compound  space group  system  method  remark  result
cubic Y2O3  Ia-3  vanadium (V, which isn't a vacancy) on Y's site, on the Y site with 6 O neighbours at a mean 2.28 Å, net spin 0 μB at charge +2 and 1 μB at charge +1  HSE06  such values missed their lab check  relaxation energy (charge +2, from the geometry of charge +1) 1.29 eV; Huang Rhys factor (charge +2, from the geometry of charge +1) 33; effective phonon energy (charge +2, along the +2/+1 configuration coordinate) 34 meV; relaxation energy (charge +1, from the geometry of charge +2) 1.43 eV; Huang Rhys factor (charge +1, from the geometry of charge +2) 46; effective phonon energy (charge +1, along the +2/+1 configuration coordinate) 27 meV
hydroxylated monoclinic HfO₂(-111) surface bearing 2.3 terminal OH and 2.3 bridging OH per nm²  -  reaction O-H* + SiH2Me2 → O-SiHMe2* + H2 (first ligand exchange), slab area 1.31 nm² per cell  rev-vdW-DF2//r²SCAN+rVV10  r2SCAN+rVV10 missed its lab check on barriers; a higher saddle may lie on the way; other bonds change too  activation barrier (from the adsorbed state) 0.82 eV; transition-state energy (relative to the separated reactants) 0.19 eV; reverse barrier (from the adsorbed products) 0.81 eV; overall barrier (largest rise from any state to a later one, desorption included) 0.82 eV
α-quartz silica  P3₂21, trigonal  interstitial Cu paired with a Sn dopant on a Si site, charge +2, spin 1/2, about C1 symmetry, nucleus: Cu with 4 O at 1.87 to 2.22 Å, part of the defect and with the most spin  PBEsol on HSE06 geometries  transition-metal guests' couplings missed their lab check; much of the isotropic part may be the PAW potential's error; the orbital term is left out, and may be large  isotropic ⁶³Cu hyperfine coupling a 123 MHz
bare wurtzite ZnO(10-10)  -  ordered monolayer of the sulfonic acid C18H38O3S (R-SO3H → RSO3* + H*, R = octadecyl, H* on a surface anion), 2.39 molecules per nm², 2 per cell  r²SCAN+rVV10 on rev-vdW-DF2 geometries  not checked against measurements  reaction energy per molecule (from the uncoated surface and the gas, negative if favourable) -4.36 eV